* ZnMgNI (Pnma, no. 62): HSE06 calculated lowest direct bandgap 3.64 eV, calculated band-gap energy (incl. SOC) 3.45 eV, calculated minimum direct band gap with spin-orbit coupling 3.53 eV
* KGdThTe6 (Amm2): HSE06 calculated lowest direct bandgap 0.64 eV
* Ag2N11H3 (P2_1/c, no. 14): HSE06 calculated lowest direct bandgap 4.92 eV, calculated band-gap energy (incl. SOC) 4.87 eV
* TaBi4O8Cl (P4/mmm, no. 123): HSE06 calculated lowest direct bandgap 2.83 eV, calculated band-gap energy (incl. SOC) 2.28 eV, calculated minimum direct band gap with spin-orbit coupling 2.59 eV
* Sr2MgZn2Sn2P4O16 (P1, no. 1): HSE06 calculated lowest direct bandgap 2.76 eV, calculated band-gap energy (incl. SOC) 2.57 eV, calculated minimum direct band gap with spin-orbit coupling 2.74 eV
* Rb2Y2PaTe6 (C2/m): HSE06 calculated lowest direct bandgap 2.22 eV
* lithium orthoniobate (Li3NbO4) (I4/mmm, no. 139): HSE06 calculated lowest direct bandgap 2.69 eV, calculated band-gap energy (incl. SOC) 2.61 eV
* Fe4OF7 (P2_1, no. 4): HSE06 calculated lowest direct bandgap 1.93 eV
* Cs3BF6 (Cmc2_1, no. 36): HSE06 calculated lowest direct bandgap 6.75 eV, calculated band-gap energy (incl. SOC) 6.74 eV
* SbNS2Cl6 (Immm, no. 71): HSE06 calculated lowest direct bandgap 2.62 eV, calculated band-gap energy (incl. SOC) 2.60 eV, calculated minimum direct band gap with spin-orbit coupling 2.62 eV
* Rb4BeBr6 (Cm): HSE06 calculated lowest direct bandgap 5.09 eV, calculated band-gap energy (incl. SOC) 5.00 eV
* HfMgN2 (R-3m, no. 166): GW (G0W0@r²SCAN) calculated lowest direct bandgap 3.60 eV, QP weight at the VBM 0.77, QP weight at the CBM 0.81, calculated band-gap energy (incl. SOC) 2.33 eV, calculated minimum direct band gap with spin-orbit coupling 3.52 eV